Compound  Symmetry  Case  Theory  Remark  Formation enthalpy [eV]
ordered Hf0.25Zr0.75P  Pm-3m  P_Hf^{×}, 32-atom supercell, referenced to the pure elements  PBEsol  doubtful  3.76
ordered Ga0.75Al0.25As0.75Sb0.25  R3m  Sb_As^{×} (site 2 of 6), 48-atom supercell, referenced to the pure elements  SevenNet-0 (machine-learned potential)  -  0.45